Formula  Space group  Method  Remark  Energy relative to the Cmcm phase [meV atom⁻¹]
clausthalite (PbSe)  -  LAK  doubtful: it includes the strain energy of another functional's geometry  -47.44
sodium copper oxide (NaCuO₂)  P4/mmm  TPSS  doubtful: it includes the strain energy of another functional's geometry  234.7